Computed values

[DFT (PBEsol)] In2Ga3AlAs6 [C222], -1.5% biaxial strain in the (001) plane: atomic volume = 24.1 Å³/atom
[DFT (r2SCAN)] FeRuGa [P2₁/m]: total magnetic moment per atom = 0.94 μB per atom
[hybrid DFT (HSE06)] CdZrO₃ [Pnma], at 20 GPa: a-axis length = 5.561 Å, lattice parameter b = 7.775 Å, c lattice constant = 5.337 Å, crystallographic density Dx = 7.243 g/cc, ⟨dNN⟩ = 2.077 Å, d_min(O–first shell) = 2.042 Å
[MGGAC] urea (CH₄N₂O) [P4̄2₁m]: reciprocal of the direction-averaged inverse hole effective mass = 4.838 mₑ